Calculated properties

When a surface Zn atom (bonded to 3 O, and to O of the adsorbate; 1.1 Å below the adsorbate-free surface's top heavy atom; one of 2 alike) beside the adsorbed product of the step OH* + AcOH → OAc* + H2O on hydroxylated wurtzite ZnO(0001), with 5.6 bridging OH per nm² (coverage 0.92 per nm²) is calculated with HSE06 ΔSCF on r2SCAN+rVV10 geometries (remark: the slab has an unscreened polarization field; the slab's own field lowers the top's lines by roughly 0.2 eV against the substrate's; the product may have lower forms), the ΔE_B(Zn 2p3/2) relative to the substrate line is 0.35 eV.
We ran PBEsol ΔSCF on r2SCAN+rVV10 geometries on a surface Zn atom (bonded to 3 S, and to Cl of the adsorbate; 2.2 Å below the adsorbate-free surface's top heavy atom) beside reacted SiCl4 (split into Cl3Si (on S and Zn) and Cl (on Zn)) on bare zinc-blende ZnS(110) (coverage 0.82 per nm²) (remark: its lab check passed, but had no case like this; other products may be lower) and found that its ΔE_B(Zn 2p3/2) relative to the substrate line is 0.25 eV.
When a Zn atom (bonded to 3 O of the surface) of the adsorbed product of the step ZnEt* → Zn* + Et* (earlier: ZnEt2 dissociates at its bond to Et) on clean monoclinic ZrO2(-111) slab (0.75 nm⁻² coverage) is calculated with PBEsol ΔSCF on r2SCAN+rVV10 geometries (remark: not checked against measurements; the product may have lower forms; less sure, as electrons probably drifted into a level that the hole pulls down), the ΔBE of Zn 2p3/2 vs. 2-fold C-coordinated Zn in gas-phase Zn(C2H5)2 is -0.64 eV.